First-principles data

compound & space group & system & theory & remark & result \\
\hline
Fe$_{2}$Co$_{2}$PtNi & P4mm & biaxial ε$_{∥}$ = +1.2%, (001) plane & EAM (force field) & - & energy relative to the unstrained cell 1.677 meV/atom; mean in-plane stress, positive in tension 1.958 GPa \\
CuGaSiO4 & Cc & +1% biaxial strain in the (001) plane & r²SCAN+D4 & - & energy relative to the unstrained cell 1.336 meV/atom; mean in-plane stress, positive in tension 1.866 GPa \\
strontium magnesium niobate (Sr$_{3}$MgNb$_{2}$O$_{9}$) & P$\bar{3}$m1 & uniaxially strained by -0.5% along [11$\bar{2}$0] & SCAN & doubtful: it includes the strain energy of another functional's geometry & energy relative to the unstrained cell -0.116 meV/atom \\
ordered Ta$_{1.5}$Nb$_{1.5}$Sn & Pmm2 & uniaxially strained by -2% along [100] & PET-OMat-S (machine-learned potential) & - & energy relative to the unstrained cell 3.791 meV/atom; uniaxial stress, positive in tension -3.694 GPa \\